At the DFT-PBEsol level, SrCa3S4 [P4/mmm] (+0.75% uniaxial strain along [110]) shows a static dielectric constant of 12.5.

According to DFT-PBEsol, zinc titanium nitride [I-42d] has a static dielectric constant of 15.4.

According to DFT-PBEsol, KAgO2 [C2/c] (+0.5% biaxial strain in the (001) plane) has a static dielectric constant of 6.4.

At the DFT-r2SCAN level, Cs4KH5 [R-3m] shows a static dielectric constant of 8.7.

At the DFT-PBEsol level, ordered In0.4Ga0.2Al0.4P [I-4m2] shows a static dielectric constant of 12.4.

According to DFT-PBEsol, TaLa2NaSO5 [Pc] has a static dielectric constant of 19.2.

At the DFT-r2SCAN level, TcKRb2O4 [I-4] shows a static dielectric constant of 8.3.

At the DFT-r2SCAN level, TiBaP2S8 [P-3] (+4.5% biaxial strain in the (0001) plane) (remark: doubtful) shows a static dielectric constant of 32.5.

According to DFT-r2SCAN, VCa2AsO7 [Cm] has a static dielectric constant of 8.3.

According to DFT-r2SCAN, Zn4Mg2S2Te3Se [C2] has a static dielectric constant of 9.1.

At the DFT-PBEsol level, Cs2NaInH6 [Fm-3m] (at 3 GPa) shows a static dielectric constant of 9.3.

At the r2SCAN+D3(BJ) level, ordered Zr0.5Ti0.5PtSi [P-4m2] (-2.4% biaxial strain in the (100) plane, other dimensions held) shows a static dielectric constant of 19.5.

At the DFT-r2SCAN level, ordered Mg0.25Cd0.75S0.75Se0.25 [P3m1] (+2.4% biaxial strain in the (0001) plane) shows a static dielectric constant of 8.8.

At the DFT-PBEsol level, NaCsPH [P3m1] (at 2 GPa) shows a static dielectric constant of 9.5.

According to DFT-PBEsol, Al2GaP3 [Imm2] (-1% uniaxial strain along [100]) has a static dielectric constant of 11.2.

According to r2SCAN+D4, BiSrBaBr [R-3m] has a static dielectric constant of 10.5.

According to DFT-PBEsol, InMgRbCl6 [P312] has a static dielectric constant of 6.0.

At the SG4 level, SrMg2Se3 [Immm] (on the lattice of CaMg2Se3) shows a static dielectric constant of 18.2.

At the DFT-r2SCAN level, TiYNO2 [I212121] shows a static dielectric constant of 124.4.

According to DFT-PBEsol, AcKTe2 [P63/mmc] has a static dielectric constant of 12.3.

At the r2SCAN+D4 level, TlMgRbF4 [I4mm] (+2.4% biaxial strain in the (001) plane, other dimensions held) shows a static dielectric constant of 17.0.

At the DFT-PBEsol level, Sr2KO6I [R-3] (+1.5% biaxial strain in the (11-20) plane) shows a static dielectric constant of 10.6.

According to DFT-PBEsol, Al3GaS4Se2 [Cm] has a static dielectric constant of 7.6.

According to DFT-r2SCAN, YGe2TaO8 [I-4m2] has a static dielectric constant of 14.4.

At the DFT-r2SCAN level, WBa2O5 [Pnma] (+2% uniaxial strain along [001]) shows a static dielectric constant of 75.0.

At the DFT-PBEsol level, Fr2Li3Br5 [C2/m] shows a static dielectric constant of 9.0.

In experiments on unstrained SiO2 (amorphous, silica glass), the static permittivity is 3.8 (298 K). At the DFT-PBEsol level, moganite (SiO2) [C2/c] (+1.5% biaxial strain in the (100) plane) shows a static dielectric constant of 4.5.

According to DFT-PBEsol, InGaAl6N8 [P3m1] (remark: doubtful) has a static dielectric constant of 9.6.

According to DFT-r2SCAN, AlCuSTe [I212121] (remark: doubtful) has a static dielectric constant of 9.4.

According to DFT-r2SCAN, CaMgO2 [R-3m] (-0.8% biaxial strain in the (0001) plane) has a static dielectric constant of 12.3.

According to DFT-r2SCAN, Rb2NaLi3H6 [C2] has a static dielectric constant of 10.5.

According to DFT-r2SCAN, H4PbNCl3 [R3] (+3.38% shear strain between [1-100] and [0001]) has a static dielectric constant of 16.7.